{"compound": "the Σ53 (6-41)[11-2] symmetric tilt grain boundary in fcc Ir", "method": "r2SCAN", "nearest-neighbour Ir–Ir spacing (minimum) [Å]": 2.49}